Computed values

rhombohedral In2SeS (space group R3m) was studied in PBE0@PBE, where its theoretical E_g equals 1.57 eV.
Experimentally, AlSb (phase not stated) has a band gap of 1.6 eV (indirect, conduction minimum at X). Within PBE+D4, hexagonal AlSb (space group P63/mmc) is found to have a theoretical E_g of 0.00 eV.
Within PBE, monoclinic Co2PtIrSi4 (space group Pm) (fixed Co2PtNiSi4 cell) is found to have a theoretical E_g of 0.00 eV.
Within MS2, hexagonal VNbCP (space group P-6m2) (under biaxial strain of -2.4% in the (10-10) plane, other dimensions fixed) is found to have a theoretical E_g of 0.00 eV.